Calculated properties

| Formula | Symmetry | Case | Method | Remark | Result |
|---|---|---|---|---|---|
| WF adsorbate on W(110) | - | - | optB88-vdW//rev-vdW-DF2 | the same calculation in rev-vdW-DF2 missed its lab check | ΔEf (vs. W(s), HF(g), H2(g)) -0.66 eV |
| 3-atom Au cluster on a free-standing MoS2 monolayer with 1/16 of the top-layer S atoms removed | - | not reacted with the substrate | DFT-PBEsol | the same calculation in r2SCAN+rVV10 missed its lab check; the flat form isn't level | energy of the heaped or upright form less the flat-lying form -0.20 eV |
| amorphous In-Ga-Zn oxide (In:Ga:Zn = 1:3:2) | - | Ga atom (neighbours O at 1.89, 1.98, 2.06 and 2.18 Å; H at 1.65 Å; nearest metal Zn at 2.81 Å; 1.65 Å from the defect) at interstitial H (charge -1; as H on metal; nearest metals Ga at 1.6 Å, Zn at 2.0 Å, Ga at 2.6 Å, Ga at 2.9 Å and Ga at 3.0 Å) | HSE06 on r2SCAN geometries | such values missed their lab check; a learned potential made the glass; usually not the lowest form at this charge | ⁷¹Ga C_Q 25.8 MHz; ηQ 0.49 |
| bare wurtzite ZnO(10-10) | - | ordered monolayer of the thiol C18H38S (R-SH → RS* + H*, R = octadecyl, H* on a surface anion), 4.47 molecules/nm², 3 per cell | optB88-vdW on rev-vdW-DF2 geometries | this kind of calculation missed its lab check; such changes were mostly too negative | ΔWF upon coating (vacuum-level offset, band bending not included) -0.62 eV |
| SiClI3 on MnP-type RhSi(011), Si-terminated, in the b < a < c axis setting | - | - | rev-vdW-DF2 | some starts fell apart, so it may be short-lived | ZPE change on adsorption 0 eV; total net Bader charge summed over the adsorbate atoms 0.03 e; ΔWF on adsorption, 1.58 nm² per adsorbate -0.24 eV; wavenumber of the stiffest harmonic adsorbate mode 517 cm⁻¹ |
| oxidation of the Ge–Si bond in the SiGe cluster model GeH(GeH3)(SiH3)-SiH3 by H2O2 in aqueous solution | - | 3 more waters included explicitly, 1 mol dm⁻³ etchant, oxidation proceeds stepwise | PBE0-D3(BJ)/SMD//B3LYP-D4 | this method missed its lab check; ωB97M-V's barriers for Ge and SiGe are far above those from measured etch rates | effective activation Gibbs energy at 25 °C (maximum rise above the lowest preceding minimum, reactants included) 124.6 kJ mol⁻¹; log10 of the Eyring rate constant per bond (s⁻¹) at 25 °C and 1 M etchant -9.0 |
| initially clean InP(110) with 6.1 adsorbed HBr molecules per nm² | - | 1.47 nm² supercell | r2SCAN+rVV10 | a rebuilt layer, which a real surface needn't reach; from a provisional projection | ICOHP before modification, averaged over the intact back bonds between In and lifted surface P bound to 2 added H -5.07 eV; mean ICOHP after surface treatment for the intact phosphorus–indium back bonds of a lifted surface P attached to 2 added H -4.03 eV |
| c-silicon | - | Ca_i, net spin moment: 0 μB for charge +2, 1 μB for charge +1 | DFT-HSE06 | such values missed their lab check | E_rel (q = +2, from the q = +1 geometry) 0.02 eV; Huang–Rhys factor in charge state +2, starting from the geometry of charge state +1 0.73; effective phonon energy ħΩ in charge state +2, along the +2/+1 configuration coordinate 31 meV; E_rel (q = +1, from the q = +2 geometry) 0.02 eV; Huang–Rhys factor in charge state +1, starting from the geometry of charge state +2 0.66; effective phonon energy ħΩ in charge state +1, along the +2/+1 configuration coordinate 29 meV |
| the reaction Ni(Me-amd)2* → Ni(CH3NC(CH3)NCH2)(Me-amd)* + H* on Ni-terminated δ-Ni2Si(100) (axes b < a < c) | - | Me-amd: N,N'-dimethylacetamidinate | harmonic transition-state theory on rev-vdW-DF2 | this method missed its lab check on barriers | lg(k_fwd/s⁻¹) at 200 °C 5.9; lg(k_fwd/s⁻¹) at 300 °C 7.1; lg(k_fwd/s⁻¹) at 400 °C 8.0; log10 of the reverse rate constant in s⁻¹ at 300 °C, per site at unit coverages 7.3; log10 of the reaction probability per incident gas molecule at 300 °C 0.0 |
| electron-impact cracking of ZnH(NH2) gas to Zn(NH2)⁺ + H + 2e⁻ | - | - | CCSD(T)//ωB97X-D3(BJ) | not checked against measurements | thermodynamic threshold (T = 0 K) 11.44 eV |
| low-density non-crystalline InGaZnO4 (mass density 5.53 g/cm³) | - | Ga atom (bonded to 4 O; to 5 O without the defect; 2.09 Å from the defect) at an O vacancy (charge +2; the missing O was bonded to 3 In and 1 Ga; nearest metals Ga at 2.1 Å, In at 2.4 Å, In at 2.4 Å, In at 2.6 Å and In at 3.1 Å) | LAK on r2SCAN geometries | such values missed their lab check; a learned potential made the glass | ⁷¹Ga C_Q 14.2 MHz |
| CH3F/(2×2)-O/Ru(0001) with a quarter monolayer of hcp-site O | - | coverage 0.99 × 10¹⁴ cm⁻², molecular state | rev-vdW-DF2 | not checked against measurements | adsorption energy, negative when adsorption is favourable -0.46 eV |
| α-alumina | - | Si_O | DD-RSH-CAM | - | dNN(Si–Al) at q = -1 2.13 Å; off-center displacement of Si (charge state -1) 0.20 Å; dNN(Si–Al) at q = -2 2.11 Å; off-center displacement of Si (charge state -2) 0.18 Å |
| bixbyite indium oxide | Ia-3 | V_O-H_i, spin magnetic moments of 1 and 0 μB in charge states +2 and +1, respectively, metastable in charge state +2 | DFT-HSE06 | one charge is never the lowest (negative U); the pair isn't bound at some charges; one vibration describes it poorly; the host also self-traps holes; such barriers missed their lab check, and real ones can be far lower | classical barrier to hole trapping by the defect in charge state +1, from configuration-coordinate curves 0.34 eV |
| monoclinic HfO2 | P21/c | interstitial Cu, charge 0, spin 1/2, about C1 symmetry, nucleus: O with 4 Hf at 2.09 to 2.30 Å and 1 Cu at 2.20 Å, 2.2 Å from the atom with the most spin | DFT-HSE06 | this charge is never the stable one | isotropic ¹⁷O hyperfine constant A_iso -52.4 MHz; oxygen-17 anisotropic hyperfine constant b, defined by A∥ = a + 2b -10.4 MHz; ¹⁷O quadrupole coupling constant 1.30 MHz; quadrupolar asymmetry parameter ηQ 0.37; Voronoi spin population of the atom 0.075 electrons; PAW-sphere s spin population of the atom 0.006 electrons |
| ZB GaN containing 4.17% erbium (cation basis) | - | 0 GPa, Ga46Er2N48 quasirandom supercell, single configuration | DFT-r2SCAN | not checked against measurements | relative energy with respect to the wurtzite phase 19.9 meV per formula unit |
| W-O bond breaking by H2O, with assistance from NH3, in the water-solvated WO2(OH)-OWO2OH cluster model of WO3 | - | 3 additional explicit water molecules, 1 M etchant, hydrolysis | r2SCAN-D4/SMD//B3LYP-D4 | this method missed its lab check; the metal has fewer neighbors than in many solids, so may react far more easily than its film; the metal may hold too few waters; ωB97M-V's barriers on metals are below measured ones; forms with a further bridge, which can be much lower, were left out | effective activation Gibbs energy at 25 °C (maximum rise above the lowest preceding minimum, reactants included) 42.8 kJ mol⁻¹; log10 of the Eyring rate constant per bond (s⁻¹) at 25 °C and 1 M etchant 5.3 |
| single Zn atom on free-standing monolayer 1H-MoSe2 with a V_MoSe6 vacancy complex (one Mo and its six Se neighbours missing) | - | - | r2SCAN+rVV10 | not checked against measurements; the empty opening is metastable; the atom falls into the opening, which then holds it; leaving the opening costs more | Eb for penetration through the sheet, from the landing site 0.00 eV |
| LaNi4Si | Cmmm | geometry optimized at the r²SCAN level, axis convention c < a < b | r2SCAN + SOC | - | ρ₀λ product along a (constant mean free path approximation) 17.5 ×10⁻¹⁶ Ω m²; b-axis ρ₀λ figure of merit in the constant-mean-free-path approximation 10.1 ×10⁻¹⁶ Ω m²; ρ₀λ product along c (constant mean free path approximation) 12.1 ×10⁻¹⁶ Ω m²; ρλ (constant λ, from direction-averaged σ) 12.6 ×10⁻¹⁶ Ω m² |
| oxygen vacancy with 2 incorporated hydrogen atoms near the interface of amorphous HfO2 on amorphous InGaZn4O7 | - | in the amorphous HfO2, 0.2 Å away from interface 1 | DFT-r2SCAN | one site in one model; the defect moves or rebonds away from this site; a lower structure may be missing; a nearby site is lower; a lower state of another sort isn't counted; includes a wider rearrangement of the stack; not checked against measurements | passivation energy gain relative to 2 free H atoms (positive = bound), for charge +2 both with and without the added atoms 3.94 eV |
| near-interfacial V_O in an amorphous HfO2/In2O3 bilayer, both layers amorphous | - | 6.5 Å into the amorphous In2O3 from interface 1, total charge 0, reaction: the O vacancy + H2 → 2 H on its cations | r2SCAN+rVV10 | one path at one site in one model; more than one step, with one saddle converged; not checked against measurements | reverse activation energy 0.71 eV |
| SiH3F* → SiH2F* + H* on Mo(110) | - | - | rev-vdW-DF2 | not checked against measurements | ΔE of reaction with adsorbates at infinite separation -0.36 eV |
| EtOH adsorbed on bare β-Si3N4(0001) | - | coverage 0.67 per nm², intact | RPA@PBEsol//r2SCAN+rVV10 | not checked against measurements; the surface is metastable, as it has a lower form; at best metastable, as a reacted form is lower in r2SCAN+rVV10 | adsorption energy, negative when adsorption is favourable -0.28 eV |
| tantalum nitride (TaN) | P-6m2 | C trapped at a vacancy of N, C adjacent to 6 Ta | DFT-r2SCAN | - | Bader charge on C -1.69 e; C Bader volume 10.4 Å3 |
| hydroxylated α-cristobalite SiO2(101) with 4.9 single silanols per nm² | - | reaction O-HfCl3* + H2S → O-HfCl2(SH)* + HCl (co-reactant's ligand exchange; following O-H* + HfCl4 → O-HfCl3* + HCl; the grafted Hf is bonded to one O and one OH of the surface), 1.63 nm² supercell | r2SCAN+rVV10 | - | ΔZPE_ads before reaction 0.09 eV; zero-point energy correction to the reaction energy from the separated reactants to the separated products -0.01 eV |
| gaseous Rh(acac)(CO) | - | acac: acetylacetonate | ωB97M-V//ωB97X-D3(BJ) | - | relative energy of the triplet state (singlet taken as zero) 34.5 kJ mol⁻¹ |
| reaction 3 IrCp(CO)2(g) + 5 SiH3N(CH3)2(g) → Ir3Si5(s) + 4 CpH(g) + 5 HCN(g) + 6 CO(g) + 31/2 H2(g) | - | - | optB88-vdW//rev-vdW-DF2 | this method missed its lab check, putting depositions too far uphill | reaction energy without zero-point or thermal corrections 11.74 eV; ΔrG at 200 °C, pi = 1 bar for every gas -4.72 eV; ΔrG at 300 °C, pi = 1 bar for every gas -7.56 eV; ΔrG at 400 °C, pi = 1 bar for every gas -10.42 eV |
| process ReCl2(g) + e⁻ → ReCl(g) + Cl⁺(g) + 2e⁻ | - | - | ωB97M-V//ωB97X-D3(BJ) | not checked against measurements; a ground state's spin is unsure | thermodynamic threshold (T = 0 K) 17.24 eV |
| a shorted capacitor of polar (Pca21) Hf0.5Zr0.5O2 (001) between Ti-ended TiN(111) electrodes | - | 8 cation planes thick, ordered alloy, rock-salt TiN strained to fit the film, abrupt single-domain model, polarization counted from cubic fluorite, with 1/2 N added for each outermost cation at its top interface | r2SCAN+rVV10 | not checked against measurements | net energy change on reversing the polarization from down to up 0.03 J/m2; top-electrode voltage at which both polarization states are equally stable (to first order) -0.03 V |
| scandium trialuminide (Al3Sc) | - | A step (close-packed, with a square microfacet) on the (111) surface, L12 structure, unreconstructed, one layer high, from the vicinal (223) surface with terraces 11.6 Å wide, lowest-energy edge termination in PBEsol at midway chemical potentials, whose least coordinated atom is Sc with 7 neighbours, with 0.33 more Sc atoms per period than the crystal and its terraces would have | r2SCAN+rVV10 on rescaled PBEsol geometries | this method missed its lab check | formation energy per step period at the center of the chemical potential range bounded by the pure elements 459 meV; step energy per unit length at chemical potentials midway between the pure-element limits 79.5 meV/Å; aluminum-rich step-edge formation energy per repeat (μ_Al at its pure-element value) 784 meV; scandium-rich step-edge formation energy per repeat (μ_Sc at its pure-element value) 133 meV |
| Al:ZrO2 in the antipolar Pbca phase, 6.25 cation% Al, with compensating V_O on 1.56% of O sites | - | Zr30Al2O63 SQS supercell, one configuration, matched to the polar phase's (111) plane at -1% biaxial strain, own lowest-energy orientation | HSE06 on r2SCAN+rVV10 geometries | not checked against measurements; the polar phase is strongly distorted | relative energy with respect to the ferroelectric Pca2_1 film 9.5 meV per formula unit |
| decomposition of adsorbed Si2H6 to adsorbed SiH3SiH2 and adsorbed H on silicon-terminated CoSi2(111) with 16.1 preadsorbed silicon atoms per square nanometer | - | supercell area of 1.12 nm² | RPBE//rev-vdW-DF2 | the clean surface's value is doubtful; it binds differently on the clean surface | transition-state energy relative to that on the clean surface, both referenced to the gas phase 0.75 eV |